compound	space group	method	theoretical density [g/cm^3]	energy above the lowest-energy combination of other phases [meV per atom]	cohesion energy [eV per atom]	electronic density of states at the Fermi level N(E_F) [per eV per atom]	experiment
MoTe2	C2/m	DFT (r2SCAN)	6.96	94	3.60	0.11	MoTe2 (P63/mmc): cohesive energy = 4.05 eV per atom (heats of formation); MoTe2 (hexagonal, P63/mmc): density = 7.78 g/cm³ (powder, theoretical density from lattice constants)